Computed values

crystal  case  method  remark  net s spin on the atom (in its PAW sphere) [electrons]  net p spin on the atom (in its PAW sphere) [electrons]  net d spin on the atom (in its PAW sphere) [electrons]
amorphous 1:3:6 indium-gallium-zinc oxide  Ga atom (neighbours O at 1.86, 1.88 and 1.91 Å; nearest metal Ga at 2.68 Å; 4.28 Å from the defect) with the most spin in its sphere at an O vacancy holding one H (charge 0; as H on metal; the missing O was bonded to 1 Ga and 3 Zn; nearest metals Zn at 1.5 Å, Ga at 2.0 Å, Zn at 2.5 Å, Ga at 3.1 Å and Zn at 3.1 Å)  LAK on r2SCAN geometries  a learned potential made the glass; this form is never the stable one in HSE06  0.120  0.113  0.004
amorphous InGaZnO4 (cooled at 270 K/ps)  Ga atom (neighbours O at 1.86, 1.86, 1.88, 2.09 and 2.14 Å; nearest metal Ga at 3.22 Å; 6.81 Å from the defect) at an O vacancy holding one H (charge 0; as H on metal; the missing O was bonded to 1 In and 2 Ga; nearest metals Ga at 1.7 Å, Ga at 1.7 Å, Zn at 2.9 Å, In at 3.4 Å and Zn at 3.5 Å)  LAK on r2SCAN geometries  a learned potential made the glass; this form is never the stable one in HSE06  0.003  0.002  0.001